DFT results

As measured, undoped BaF2 (Fm-3m) has a band gap of 10.5 eV.
Q: What does DSH give for a neutral He interstitial in cubic BaF2 (Fm-3m) (24-atom cell)?
A: The theoretical widest band gap in the vicinity of the Fermi level is 12.35 eV and the theoretical occupied-unoccupied gap is 12.35 eV.

Task: estimate the RS-DDH result for the neutral Br vacancy in hexagonal FrMnBr3 (P63/mmc) (30-atom cell) (remark: not the ground state).
Answer: theoretical widest band gap in the vicinity of the Fermi level 3.921 eV, net magnetic moment of the simulation cell (spin only) 31 μB and largest atomic spin magnetic moment 4.680 μB

Q: What does HSE06 give for a Cr dopant on a Mn site in a sheet of CaMnCl4 (1 in 6)?
A: The theoretical widest band gap in the vicinity of the Fermi level is 3.597 eV, the theoretical occupied-unoccupied gap is 3.597 eV, the net magnetic moment of the simulation cell (spin only) is 29 μB and the largest atomic spin magnetic moment is 4.642 μB.

Task: estimate the r2SCAN result for a freestanding sheet of PdTaF6.
Answer: theoretical widest band gap in the vicinity of the Fermi level 1.965 eV and theoretical occupied-unoccupied gap 0.000 eV

Experiment gives WO3 (P21/c) a band gap of 2.7 eV (n-type).
Q: What does HSE06 give for tetragonal WO3 (P4/nmm)?
A: The theoretical widest band gap in the vicinity of the Fermi level is 1.688 eV and the theoretical occupied-unoccupied gap is 1.688 eV.

Experiment gives SnO2 (P42/mnm) a band gap of 3.5 eV (n-type electrode).
Task: estimate the HSE06 result for Cr substituting for Sn in rutile SnO2 (P42/mnm) (1 in 8) (remark: doubtful).
Answer: theoretical widest band gap in the vicinity of the Fermi level 2.248 eV

When undoped SnS2 (CdI2 type, berndtite, P-3m1) is measured, the band gap is 2.2 eV.
Q: What does rVV10 give for a Cr dopant on a Sn site in 2H-SnS2 (P-3m1) (1 in 9) (remark: doubtful: the moment doesn't fit the electron count, so bands are partly filled on this k-mesh)?
A: The theoretical widest band gap in the vicinity of the Fermi level is 0.428 eV and the theoretical occupied-unoccupied gap is 0.000 eV.

Q: What does HISS give for a Hf dopant on an Al site in ScAlO3 perovskite (Pnma) (1 in 8)?
A: The theoretical widest band gap in the vicinity of the Fermi level is 5.559 eV, the theoretical occupied-unoccupied gap is 1.297 eV and the net magnetic moment of the simulation cell (spin only) is 1 μB.

Q: What does TASK give for trigonal Mg3Cd2HgTe6 (P3m1)?
A: The theoretical widest band gap in the vicinity of the Fermi level is 1.302 eV and the theoretical occupied-unoccupied gap is 1.302 eV.

Task: estimate the evGW0@r2SCAN result for rhombohedral InAl3P2Sb2 (R3m).
Answer: theoretical widest band gap in the vicinity of the Fermi level 1.331 eV and theoretical occupied-unoccupied gap 1.331 eV

Q: What does r2SCAN give for YCd2BiO6 (R3)?
A: The theoretical widest band gap in the vicinity of the Fermi level is 1.688 eV and the theoretical occupied-unoccupied gap is 1.622 eV.

Q: What does SOGGA11 give for InGa6P3As4 (R3m)?
A: The theoretical widest band gap in the vicinity of the Fermi level is 0.767 eV and the theoretical occupied-unoccupied gap is 0.767 eV.

Task: estimate the r2SCAN result for a neutral Bi-on-Cu antisite in Cs5CuBi2 (R-3m) (32-atom cell) (remark: doubtful).
Answer: theoretical widest band gap in the vicinity of the Fermi level 0.479 eV

Q: What does HSEsol give for Ga2S2Te (I41md)?
A: The theoretical widest band gap in the vicinity of the Fermi level is 2.994 eV and the theoretical occupied-unoccupied gap is 2.994 eV.

Q: What does HSE12s give for the neutral Ni vacancy in rhombohedral CaSc4NiO8 (R3m) (56-atom cell) (remark: doubtful)?
A: The theoretical widest band gap in the vicinity of the Fermi level is 2.312 eV.

Q: What does HSE06+D3(BJ) give for a neutral Zr interstitial in HfZr3Se8 (R-3m) (24-atom cell)?
A: The theoretical widest band gap in the vicinity of the Fermi level is 0.494 eV and the theoretical occupied-unoccupied gap is 0.000 eV.